At the DFT-r2SCAN level, Zr₃CP (No. 63) shows a net magnetization of 0.0 μB per atom.